Simulation summary

Crystal, Space group, Method, Result
BiSiF7, P21, r2SCAN meta-GGA, elastic constant (C11) 70.3 GPa; elastic constant (C12) 36.0 GPa; elastic constant (C13) 42.4 GPa; elastic constant (C22) 60.0 GPa; elastic constant (C23) 19.6 GPa; elastic constant (C33) 140 GPa
orthorhombic Sr₂CaF₆, "Immm, No. 71", r2SCAN meta-GGA, elastic constant (C11) 125 GPa; elastic constant (C12) 49.3 GPa; elastic constant (C13) 59.4 GPa; elastic constant (C22) 141 GPa; elastic constant (C23) 48.7 GPa; elastic constant (C33) 127 GPa
monoclinic Li₃Ca₂PaS₆, "C2/m, No. 12", r2SCAN meta-GGA, elastic constant (C11) 94.3 GPa; elastic constant (C12) 27.9 GPa; elastic constant (C13) 20.2 GPa; elastic constant (C22) 82.6 GPa; elastic constant (C23) 16.1 GPa; elastic constant (C33) 66.4 GPa
tetragonal HfTaAg, "P4/nmm, No. 129", r2SCAN meta-GGA, elastic constant (C11) 201 GPa; elastic constant (C12) 113 GPa; elastic constant (C13) 120 GPa; elastic constant (C33) 195 GPa; elastic constant (C44) 78.4 GPa; elastic constant (C66) 79.2 GPa
melilite-type Gd₂Be₂GeO₇, -, r2SCAN meta-GGA, elastic constant (C11) 287 GPa; elastic constant (C12) 124 GPa; elastic constant (C13) 94.3 GPa; elastic constant (C33) 274 GPa; elastic constant (C44) 76.7 GPa; elastic constant (C66) 99.2 GPa
cubic Mo₃Zn₂N, "P4₁32, No. 213", r2SCAN meta-GGA, elastic constant (C11) 377 GPa; elastic constant (C12) 175 GPa; elastic constant (C44) 119 GPa
B1 scandium antimonide, -, r2SCAN+rVV10, elastic constant (C11) 168 GPa; elastic constant (C12) 25.0 GPa; elastic constant (C44) 29.1 GPa
cubic Na₃AsS₃ (sodium thioarsenite), "P2₁3, No. 198", r2SCAN meta-GGA, elastic constant (C11) 42.2 GPa; elastic constant (C12) 16.7 GPa; elastic constant (C44) 15.0 GPa
tetragonal LaIrCuGa₂, "P4/nmm, No. 129", r2SCAN meta-GGA, elastic constant (C11) 191 GPa; elastic constant (C12) 62.0 GPa; elastic constant (C13) 80.6 GPa; elastic constant (C33) 142 GPa; elastic constant (C44) 54.3 GPa; elastic constant (C66) 51.5 GPa
Mg2InMoO6, P1, r2SCAN+U, elastic constant (C11) 289 GPa; elastic constant (C12) 126 GPa; elastic constant (C13) 99.1 GPa; elastic constant (C22) 268 GPa; elastic constant (C23) 103 GPa; elastic constant (C33) 256 GPa
orthorhombic K₂CuP₂O₇, "Pnma, No. 62", r2SCAN meta-GGA, elastic constant (C44) 19.2 GPa; elastic constant (C55) 10.5 GPa; elastic constant (C66) 15.7 GPa
monoclinic LaMg₂Cu₂, "C2/m, No. 12", r2SCAN meta-GGA, elastic constant (C44) 40.1 GPa; elastic constant (C55) 22.7 GPa; elastic constant (C66) 24.0 GPa; elastic constant (C15) 5.2 GPa; elastic constant (C25) -3.0 GPa; elastic constant (C35) -7.9 GPa
monoclinic Hg₂SnS₂Br₂, "P2₁/c, No. 14", r2SCAN+rVV10, elastic constant (C11) 27.2 GPa; elastic constant (C12) 20.0 GPa; elastic constant (C13) 19.6 GPa; elastic constant (C22) 40.9 GPa; elastic constant (C23) 18.6 GPa; elastic constant (C33) 34.5 GPa
Fe3GaC, R-3m, r2SCAN meta-GGA, elastic constant (C11) 289 GPa; elastic constant (C12) 122 GPa; elastic constant (C13) 105 GPa; elastic constant (C33) 209 GPa; elastic constant (C44) 92.0 GPa; elastic constant (C14) 31.6 GPa
trigonal Sc₅Te₆, "P3̄m1, No. 164", r2SCAN+rVV10, elastic constant (C11) 92.5 GPa; elastic constant (C12) 30.6 GPa; elastic constant (C13) 40.5 GPa; elastic constant (C33) 100 GPa; elastic constant (C44) 50.9 GPa; elastic constant (C14) 0.9 GPa
hexagonal Hf₅Sn₃, "P6₃/mcm, No. 193", r2SCAN meta-GGA, elastic constant (C11) 206 GPa; elastic constant (C12) 120 GPa; elastic constant (C13) 50.7 GPa; elastic constant (C33) 241 GPa; elastic constant (C44) 48.2 GPa
monoclinic Y₂MgZr₃N₆, "C2/m, No. 12", r2SCAN meta-GGA, elastic constant (C11) 412 GPa; elastic constant (C12) 101 GPa; elastic constant (C13) 114 GPa; elastic constant (C22) 420 GPa; elastic constant (C23) 109 GPa; elastic constant (C33) 395 GPa
Ca3PtSn5, P-62m, r2SCAN meta-GGA, elastic constant (C11) 69.4 GPa; elastic constant (C12) 65.6 GPa; elastic constant (C13) 29.0 GPa; elastic constant (C33) 105 GPa; elastic constant (C44) 23.9 GPa
monoclinic Ag₂Au₂Ga₃, "C2/m, No. 12", r2SCAN meta-GGA, elastic constant (C46) -0.4 GPa
MnRhO4, P21/c, r2SCAN+U, elastic constant (C44) 160 GPa; elastic constant (C55) 109 GPa; elastic constant (C66) 200 GPa; elastic constant (C15) 45.0 GPa; elastic constant (C25) -39.6 GPa; elastic constant (C35) 26.1 GPa
Y3Ni4B4N3, I4/mmm, r2SCAN meta-GGA, elastic constant (C11) 310 GPa; elastic constant (C12) 158 GPa; elastic constant (C13) 114 GPa; elastic constant (C33) 404 GPa; elastic constant (C44) 98.8 GPa; elastic constant (C66) 158 GPa
trigonal HfTa₃C₂, "P3̄m1, No. 164", r2SCAN meta-GGA, elastic constant (C11) 483 GPa; elastic constant (C12) 112 GPa; elastic constant (C13) 108 GPa; elastic constant (C33) 477 GPa; elastic constant (C44) 102 GPa; elastic constant (C14) 45.4 GPa
monoclinic MnGeS₃, "P2₁/c, No. 14", r2SCAN+rVV10, elastic constant (C44) 12.0 GPa; elastic constant (C55) 9.6 GPa; elastic constant (C66) 12.8 GPa; elastic constant (C15) -1.0 GPa; elastic constant (C25) -1.0 GPa; elastic constant (C35) -6.2 GPa
Ba2WS5, I4mm, r2SCAN+rVV10, elastic constant (C11) 67.2 GPa; elastic constant (C12) 27.5 GPa; elastic constant (C13) 28.5 GPa; elastic constant (C33) 59.8 GPa; elastic constant (C44) 24.1 GPa; elastic constant (C66) 24.2 GPa
tetragonal La₄Ge₂As, "I4̄2d, No. 122", r2SCAN meta-GGA, elastic constant (C11) 103 GPa; elastic constant (C12) 35.2 GPa; elastic constant (C13) 32.0 GPa; elastic constant (C33) 99.5 GPa; elastic constant (C44) 25.7 GPa; elastic constant (C66) 25.0 GPa
monoclinic AgBSe₂, "C2/c, No. 15", r2SCAN+rVV10, elastic constant (C11) 102 GPa; elastic constant (C12) 21.4 GPa; elastic constant (C13) 60.9 GPa; elastic constant (C22) 23.3 GPa; elastic constant (C23) 12.5 GPa; elastic constant (C33) 66.5 GPa
monoclinic Y₆InAs₂Te₃, "C2/m, No. 12", r2SCAN+rVV10, elastic constant (C46) -10.3 GPa
orthorhombic TlCuThSe₃, "Cmcm, No. 63", r2SCAN+rVV10, elastic constant (C11) 86.9 GPa; elastic constant (C12) 26.9 GPa; elastic constant (C13) 17.7 GPa; elastic constant (C22) 40.3 GPa; elastic constant (C23) 23.2 GPa; elastic constant (C33) 107 GPa
triclinic C₁₂H₁₄O₂, "P1̄, No. 2", r2SCAN+rVV10, elastic constant (C45) 5.5 GPa; elastic constant (C46) 1.0 GPa; elastic constant (C56) 0.3 GPa
monoclinic Au₂TiTe₃, "C2/m, No. 12", r2SCAN+rVV10, elastic constant (C46) 0.2 GPa
BiCu3O2(SeO3)2Cl, Pmmn, r2SCAN+rVV10, elastic constant (C44) 27.3 GPa; elastic constant (C55) 24.4 GPa; elastic constant (C66) 28.4 GPa
orthorhombic LaMo₂B₆, "Immm, No. 71", r2SCAN meta-GGA, elastic constant (C11) 408 GPa; elastic constant (C12) 169 GPa; elastic constant (C13) 84.7 GPa; elastic constant (C22) 381 GPa; elastic constant (C23) 188 GPa; elastic constant (C33) 463 GPa